{"formula": "Y₆Al₂Bi", "sg": "Immm", "xc": "r²SCAN", "volume [Å³ per atom]": 29}